DFT results

crystal & symmetry & system & functional & result \\
\hline
ScSbSe3 & - & sheet & PBE & average nearest-neighbour interatomic distance 2.739 Å; distance between the outermost atomic planes 6.561 Å; unit-cell edge length a 3.978 Å; mean distance d$_{avg}$ of the 6 nearest atoms from the Sc site 2.756 Å \\
NiTi$_{2}$ZrSi$_{4}$ & Pm, monoclinic & under +3% shear between [100] and [010] & PBE & average nearest-neighbour interatomic distance 2.456 Å; minimum distance from Si to its nearest neighbors 2.333 Å; d$_{max}$ from Si to its first coordination shell 2.920 Å \\
NbScBa$_{2}$O$_{6}$ & C2/m, monoclinic & lattice parameters set to Ba$_{2}$NdNbO$_{6}$ values & PBEsol & average nearest-neighbour interatomic distance 2.245 Å; mean distance d$_{avg}$ of the 6 nearest atoms from the Sc site 2.204 Å \\
Cd2Hg3Se2Te3 & Imm2 & +3% biaxial strain in the (001) plane, other dimensions held & PBEsol & average nearest-neighbour interatomic distance 2.782 Å; minimum distance from Se to its nearest neighbors 2.724 Å; d$_{max}$ from Se to its first coordination shell 2.756 Å \\